Relaxed structures from a DFT study of interstitial H in amorphous In-Ga-Zn oxide (In:Ga:Zn = 2:1:3)

They can include metastable forms and reference structures, such as a clean host or a free molecule. Learned potentials proposed many of the starting structures, and made any amorphous part.

A periodic cell (Ga12HIn24O90Zn36, charge -1), relaxed in HSE06:
163
Lattice="12.6329 0 0 0 12.6329 0 0 0 12.6329" pbc="T T T"
O 7.644 3.18 0.002
O 8.462 6.233 0.098
Zn 8.508 9.527 0.11
In 6.412 12.111 0.1
Ga 8.995 4.503 0.218
O 3.398 2.124 0.399
Zn 4.18 5.763 0.385
Zn 10.898 7.137 0.435
In 1.813 8.475 0.365
Zn 1.472 1.743 0.521
Zn 11.449 9.999 0.462
Ga 0.658 5.122 0.551
O 1.663 10.828 0.637
O 8.421 11.373 0.71
O 2.218 6.165 0.838
O 5.439 7.145 0.769
Zn 10.736 0.609 0.906
O 12.143 1.941 0.893
O 5.606 10.346 1.021
O 12.483 8.44 1.198
O 6.277 1.177 1.302
Zn 3.595 10.858 1.296
O 4.887 4.223 1.515
O 11.303 11.551 1.621
O 9.575 3.813 1.817
O 7.939 8.803 1.888
In 7.893 2.419 2
O 3 8.978 2.03
Zn 0.579 11.696 2.136
Zn 3.662 2.766 2.219
O 0.201 4.439 2.234
In 8.167 6.805 2.218
O 10.38 6.508 2.332
Zn 4.657 8.01 2.298
O 1.485 0.829 2.427
O 9.364 0.924 2.414
Ga 9.037 11.71 2.434
Ga 6.684 9.981 2.503
Zn 0.246 2.374 2.8
O 7.079 5.15 2.801
Zn 2.305 5.757 2.825
Zn 11.915 7.71 2.893
Zn 5.732 0.254 3.143
O 4.002 11.653 3.09
Ga 5.214 4.952 3.22
O 7.23 11.585 3.182
In 10.97 4.569 3.307
O 4.202 6.496 3.361
O 3.133 4.15 3.524
Zn 1.726 8.964 3.525
O 4.561 1.732 3.564
O 1.093 7.083 3.603
O 5.605 9.104 3.736
O 0.823 10.62 3.733
O 9.806 10.847 3.835
O 7.563 2.516 4.018
In 2.861 0.655 4.086
O 11.423 2.34 4.116
O 8.103 7.058 4.434
In 9.451 1.741 4.522
O 11.391 8.483 4.529
O 1.593 2.335 4.699
In 11.659 10.581 4.723
In 7.726 4.867 4.847
In 4.153 10.389 4.757
O 9.621 4.164 4.981
O 5.664 4.511 4.992
Zn 9.785 7.679 5.014
O 11.994 5.324 5.093
Zn 3.869 7.083 5.163
O 2.827 8.786 5.231
Ga 0.761 6.433 5.316
Zn 6.816 8.434 5.276
H 6.888 0.106 5.438
O 5.923 0.206 5.413
Zn 5.815 2.357 5.356
Ga 2.71 3.765 5.35
In 8.59 10.62 5.566
O 8.928 0.154 5.749
O 2.505 5.718 5.731
O 3.182 12.058 5.771
In 0.042 1.78 5.89
O 12.281 12.368 5.861
O 4.003 2.679 6.119
O 5.441 7.342 6.258
O 5.109 10.07 6.559
O 10.62 10.189 6.594
In 10.672 4.929 6.721
Zn 5.577 5.449 6.745
O 0.553 7.558 6.728
O 7.185 2.451 6.849
O 10.082 6.994 6.846
Zn 1.482 11.912 6.784
Ga 2.01 8.675 6.939
O 7.539 5.476 7.018
O 11.636 3.049 7.057
In 5.1 11.986 7.236
O 1.879 3.856 7.337
Zn 11.441 8.435 7.277
Zn 11.057 11.928 7.406
Zn 8.187 0.851 7.455
O 1.236 10.181 7.48
O 1.454 1.059 7.582
In 3.225 2.243 7.934
Zn 2.718 5.593 7.886
Zn 8.415 7.1 7.884
O 3.142 7.799 8.11
In 5.175 8.496 8.082
O 4.566 4.77 8.245
O 6.971 12.121 8.229
Zn 0.327 3.804 8.444
In 7.528 3.797 8.357
O 9.59 4.027 8.393
O 7.241 8.535 8.438
O 9.898 0.533 8.458
Zn 10.546 2.31 8.53
O 4.595 0.715 8.7
O 11.901 5.395 8.891
O 12.212 11.941 9.037
O 11.885 8.521 9.221
Zn 0.439 10.132 9.294
Zn 0.732 0.9 9.414
O 5.041 10.232 9.373
O 7.672 2.048 9.561
In 7.3 10.354 9.582
Ga 6.326 0.737 9.666
O 12.165 2.458 9.698
O 2.123 5.761 9.795
O 9.278 6.946 9.793
O 2.636 2.439 9.884
Zn 10.186 5.211 9.855
Ga 5.128 5.32 9.899
O 9.363 10.41 9.877
O 6.959 5.05 10.038
O 5.109 7.153 10.028
In 0.206 6.758 10.121
Zn 3.115 7.584 10.229
Zn 10.222 8.721 10.245
O 2.074 10.939 10.21
In 10.502 12.057 10.303
Ga 3.798 10.504 10.69
Zn 2.462 4.115 10.815
O 7.023 12.056 10.822
In 7.492 6.932 10.869
O 1.375 8.155 11.018
In 3.465 1.014 11.149
O 5.437 1.637 11.076
Zn 8.667 2.204 11.155
O 1.316 0.664 11.446
O 9.99 3.923 11.381
O 4.364 4.575 11.425
O 7.195 8.922 11.387
O 11.967 10.958 11.477
O 10.198 1.063 11.63
In 11.756 2.775 11.673
O 3.694 8.977 11.734
Ga 1.066 11.489 11.667
O 4.184 11.84 11.954
O 1.048 3.68 12.109
O 12.069 5.975 12.066
O 10.182 8.714 12.243
Zn 5.503 8.73 12.324
In 5.475 2.972 12.577

A periodic cell (Ga12In24O90Zn36), relaxed in r2SCAN:
162
Lattice="12.6329 0 0 0 12.6329 0 0 0 12.6329" pbc="T T T"
O 8.62 6.217 0.014
Ga 8.965 4.46 0.176
O 3.444 2.145 0.359
Zn 4.131 5.732 0.419
Zn 11.479 9.91 0.418
Zn 1.5 1.763 0.48
Zn 10.504 7.006 0.488
In 1.737 8.469 0.504
Ga 0.626 5.108 0.587
O 1.666 10.836 0.598
O 8.382 11.359 0.597
O 5.38 7.133 0.693
O 2.19 6.162 0.821
Zn 10.836 0.657 0.851
O 12.196 1.98 0.859
O 5.605 10.331 0.97
Zn 3.597 10.824 1.239
O 6.214 1.052 1.348
O 12.476 8.565 1.438
O 5.134 4.201 1.565
O 11.221 11.518 1.563
O 9.524 3.768 1.78
O 7.991 8.804 1.804
In 7.873 2.253 1.856
Zn 0.561 11.7 2.046
O 2.966 8.999 2.102
Zn 3.9 2.641 2.194
Zn 4.608 7.988 2.227
Ga 9.221 11.648 2.21
O 1.509 0.808 2.343
O 9.423 0.905 2.293
O 0.193 4.455 2.256
Ga 6.695 9.928 2.433
O 10.373 6.57 2.492
Zn 2.235 5.676 2.793
Zn 0.558 2.507 2.88
In 8.408 7.188 2.975
O 4.021 11.577 3.049
Ga 5.456 5.14 3.138
Zn 11.838 7.777 3.097
Zn 5.773 0.129 3.192
O 2.809 3.883 3.2
In 10.944 4.542 3.23
O 4.126 6.411 3.24
O 7.315 11.484 3.19
O 7.252 5.542 3.329
O 1.064 7.048 3.644
Zn 1.588 8.987 3.566
O 5.582 9.025 3.634
O 4.54 1.582 3.674
O 0.901 10.784 3.731
O 9.772 11.118 3.847
O 7.531 2.355 3.888
In 2.784 0.433 4.038
O 11.596 2.376 4.046
In 9.612 1.819 4.305
O 11.494 8.714 4.728
In 4.12 10.261 4.688
In 11.637 10.773 4.653
O 1.683 2.15 4.768
O 8.223 8.188 4.803
O 9.542 4.025 4.853
O 5.366 4.396 4.851
Ga 2.994 3.588 5.028
O 11.909 5.263 5.04
In 7.499 4.189 5.061
Zn 3.729 6.944 5.059
O 2.77 8.687 5.237
Ga 0.817 6.153 5.266
In 8.189 11.501 5.259
Zn 5.72 1.872 5.384
Zn 6.483 8.431 5.445
O 6.2 12.517 5.412
O 2.539 5.406 5.509
Zn 9.847 8.609 5.759
O 3.208 11.881 5.824
O 9.271 0.583 5.878
In 0.05 1.75 5.929
O 12.213 12.316 5.963
O 4.045 2.586 6.164
O 5.211 7.18 6.262
O 5.357 9.881 6.354
O 9.68 10.466 6.449
In 10.502 4.805 6.548
Zn 5.393 5.293 6.647
O 7.138 2.615 6.666
O 0.749 7.127 6.824
Zn 1.45 11.829 6.843
O 7.411 5.429 6.936
O 10.06 6.893 6.871
Ga 1.937 8.558 6.932
O 11.614 3.058 7.056
In 5.118 11.834 7.181
Zn 10.708 11.936 7.324
O 1.08 10.05 7.378
Zn 8.139 1.006 7.451
O 1.441 1.002 7.605
O 1.832 3.942 7.608
Zn 8.327 7.034 7.807
Zn 11.7 7.296 7.776
In 3.165 2.287 7.96
Zn 2.628 5.64 8.01
In 5.112 8.376 8.087
O 7.032 12.107 8.103
O 3.065 7.747 8.178
O 7.207 8.556 8.167
O 9.523 4.022 8.333
O 4.535 4.709 8.276
In 7.423 3.844 8.371
Zn 10.51 2.293 8.501
Zn 0.219 3.869 8.512
O 9.773 0.565 8.577
O 4.607 0.662 8.644
O 12.073 11.86 8.912
O 11.871 5.525 9.007
O 4.95 10.274 9.125
Zn 0.319 10.09 9.208
O 11.917 8.394 9.328
Zn 0.614 0.792 9.374
O 7.568 2.036 9.443
In 7.359 10.302 9.397
Ga 6.288 0.644 9.595
O 12.135 2.426 9.664
O 9.186 6.934 9.704
Zn 10.092 5.208 9.82
O 9.386 10.33 9.841
O 2.787 2.475 9.95
Ga 5.101 5.326 9.901
O 2.138 5.847 9.989
O 5.155 7.157 9.989
O 6.924 4.983 10.11
O 2.014 10.909 10.083
Zn 10.19 8.642 10.221
Zn 3.073 7.616 10.327
In 10.456 12.019 10.311
In 0.2 6.721 10.459
Ga 3.762 10.487 10.533
O 7.012 11.934 10.694
Zn 2.462 4.118 10.826
In 7.487 6.872 10.945
Zn 8.661 2.169 11.015
In 3.477 0.964 11.127
O 5.537 1.431 11.176
O 1.314 8.251 11.173
O 9.945 3.882 11.295
O 7.185 8.908 11.279
O 1.301 0.641 11.377
O 4.372 4.583 11.453
O 11.955 10.942 11.462
O 10.164 1.058 11.615
In 11.739 2.774 11.642
O 3.73 8.993 11.622
Ga 1.074 11.445 11.598
O 4.146 11.761 11.87
O 1.019 3.724 12.069
O 10.188 8.672 12.219
O 11.94 5.98 12.258
Zn 5.511 8.732 12.258
In 5.475 3.005 12.459
O 7.632 3.116 12.544
Zn 8.498 9.525 12.62
In 6.337 12.119 12.599
